Simulation summary

| Formula | Space group | Case | Method | Result |
|---|---|---|---|---|
| TlLi2AsCl6 | R-3 | - | MACE-MPA-0 (machine-learned potential) | frequency of the lowest Γ-point optical mode (negative values denote imaginary frequencies) 17.20 cm^-1 |
| TlLiMg2Se4 | Cm | - | DFT-PBEsol | frequency of the lowest Γ-point optical mode (negative values denote imaginary frequencies) 37.36 cm^-1 |
| Pb2Sn2S2TeSe | Pm | -1.2% uniaxial strain parallel to [100] | r2SCAN+rVV10 | frequency of the lowest Γ-point optical mode (negative values denote imaginary frequencies) 26.23 cm^-1 |
| NiK4Sb2S8 | P-1 | in the unit cell of K4NiP2S8 | DFT-r2SCAN | frequency of the lowest Γ-point optical mode (negative values denote imaginary frequencies) 41.33 cm^-1 |
| K2CuIrH6 | P-3m1 | +1% biaxial strain in the (0001) plane | DFT-r2SCAN | frequency of the lowest Γ-point optical mode (negative values denote imaginary frequencies) -55.54 cm^-1 |
| Sc4CS3 | I4/mmm | - | DFT-HSE06 | frequency of the lowest Γ-point optical mode (negative values denote imaginary frequencies) 120.5 cm^-1 |
| ZnAgCaSi2 | I-4m2 | biaxial ε_∥ = +3%, (001) plane | DFT-HSE06 | frequency of the lowest Γ-point optical mode (negative values denote imaginary frequencies) 77.46 cm^-1 |
| RuNbGe | P-6m2 | - | DFT-PBEsol | frequency of the lowest Γ-point optical mode (negative values denote imaginary frequencies) 116.4 cm^-1; phonon-limited basal-plane resistivity at 300 K 30.39 μΩ-cm; phonon-limited resistivity along the c axis at 300 K 18.18 μΩ-cm; λ_e-ph 0.597; electronic mean free path ℓ at 300 K 4.692 nm |
| Cd3ZnTe4 | I-42m | - | DFT-r2SCAN | frequency of the lowest Γ-point optical mode (negative values denote imaginary frequencies) 38.95 cm^-1; average κ_L at 300 K 4.850 W/m·K; κ_L along the c axis at 300 K 4.681 W/m·K; directionally averaged lattice thermal conductivity at 300 K without isotope scattering 4.918 W/m·K |
| SnAg2CuTe4 | I-42m | - | DFT (LDA) | frequency of the lowest Γ-point optical mode (negative values denote imaginary frequencies) 45.05 cm^-1 |
| LuFCl2 | C2/c | - | DFT-PBEsol | frequency of the lowest Γ-point optical mode (negative values denote imaginary frequencies) 81.63 cm^-1; average high-frequency dielectric constant 3.663; mean long-wavelength refractive index 1.914 |
| Pd2VHfSi4 | P4/mmm | - | DFT-HSE06 | frequency of the lowest Γ-point optical mode (negative values denote imaginary frequencies) 52.94 cm^-1 |
| ScGa2AlO6 | R-3 | - | DFT-HSE06 | frequency of the lowest Γ-point optical mode (negative values denote imaginary frequencies) 144.7 cm^-1 |
| Ge3SeTe2 | P3m1 | - | CHGNet 0.3.0 (machine-learned potential) | frequency of the lowest Γ-point optical mode (negative values denote imaginary frequencies) 20.58 cm^-1 |
| AlZn3Cu4 | I4/mmm | - | DFT-HSE06 | frequency of the lowest Γ-point optical mode (negative values denote imaginary frequencies) 80.52 cm^-1 |
| Cu2LaSi | R-3m | in the unit cell of LaNi2Si | DFT-r2SCAN | frequency of the lowest Γ-point optical mode (negative values denote imaginary frequencies) 119.6 cm^-1 |
| Ca4PCl5 | C2/m | +2% uniaxial strain along [100], other dimensions held | DFT-r2SCAN | frequency of the lowest Γ-point optical mode (negative values denote imaginary frequencies) 59.34 cm^-1; average high-frequency dielectric constant 3.268; mean long-wavelength refractive index 1.808 |
| Lu2SrS2H4 | I4/mmm | +1% uniaxial strain parallel to [100] | CHGNet 0.3.0 (machine-learned potential) | frequency of the lowest Γ-point optical mode (negative values denote imaginary frequencies) -124.2 cm^-1 |
| HgTe | F-43m | +1% uniaxial strain along [111] | DFT-r2SCAN | frequency of the lowest Γ-point optical mode (negative values denote imaginary frequencies) 99.21 cm^-1 |
| Cd2Zn4S5Se | R3m | - | DFT-r2SCAN | frequency of the lowest Γ-point optical mode (negative values denote imaginary frequencies) 28.93 cm^-1 |
| Co3BeTa2 | R-3m | in the unit cell of Ta2BeNb3 | DFT-HSE06 | frequency of the lowest Γ-point optical mode (negative values denote imaginary frequencies) 33.23 cm^-1 |
| Fe2NiGa | F-43m | - | DFT (LDA) | frequency of the lowest Γ-point optical mode (negative values denote imaginary frequencies) 217.1 cm^-1 |
| ScPtLi2 | P4/mmm | at 10 GPa | DFT-HSE06 | frequency of the lowest Γ-point optical mode (negative values denote imaginary frequencies) 103.5 cm^-1 |
| Al3AgAs2Te2 | P-4m2 | biaxial ε_∥ = -1.6%, (100) plane | DFT-PBEsol | frequency of the lowest Γ-point optical mode (negative values denote imaginary frequencies) 27.50 cm^-1 |